structurally distorted (100)-oriented cubic TaN with a bare surface, surface N atom (bonded to 4 Ta, and to C of the adsorbate; 0.3 Å above the adsorbate-free surface's top heavy atom) beside intact adsorbed HCOOH, areal coverage of 0.65 per square nanometer by r2SCAN+rVV10 (remark: the thin slab distorts; the surface is metastable, as it has a lower form; at best metastable, as a reacted form is lower) -> N-Ta bond length (min) 2.21 Å, maximum N–Ta bond length 2.33 Å, nitrogen–carbon bond distance to the adsorbate 1.46 Å